| crystal | space group | case | theory | remark | ΔE$_f$ [eV atom⁻¹] |
|---|---|---|---|---|---|
| SrVF6 | Cmme | - | PBE+U | - | -3.40 |
| Hf$_2$Si$_2$PI | P4mm, no. 99 | - | revPBE | - | -0.55 |
| W$_2$SSe$_2$Te | P3m1, no. 156 | P3m1 chemical order, 17% hetero-pairs | r2SCAN+D3(BJ) | - | -0.53 |
| TiMg$_2$SiO$_6$ | R3, no. 146 | - | SevenNet-0 (machine-learned potential) | - | -2.83 |
| WNb$_3$Si$_8$ | Immm, no. 71 | - | GGA-PBEsol | doubtful: it includes the strain energy of another functional's geometry | -0.53 |
| NiCo$_3$Si$_8$ | C2/m, no. 12 | - | PET-OMat-S (machine-learned potential) | - | -0.44 |
| Pt$_3$FeB$_2$ | Fmm2, no. 42 | - | SevenNet-l3i5 (machine-learned potential) | doubtful: it relaxed to a cell whose proportions differ from the given one's by over 8% | -0.07 |
| Nb3GeS4O | P-6m2 | - | GGA-PBE | - | -0.54 |